First-principles data

crystal & space group & functional & result \\
\hline
Mg3Au4Al2 & C2/m & r²SCAN & theoretical VBM–CBM gap 0.00 eV \\
tetragonal La2Cu4GaGe3 & P-4m2 & r²SCAN & imaginary part of the interband dielectric function at 3 eV 13; imaginary part of the interband dielectric function at 5 eV 7.8 \\
monoclinic Ag6Ge2O7 & P21 & r²SCAN & elastic constant C46 -1.1 GPa \\
hexagonal ScCd3 & P63/mmc & r²SCAN & reflectivity at 450 nm 49 %; reflectivity at 550 nm 53 %; reflectivity at 633 nm 58 %; reflectivity at 650 nm 59 % \\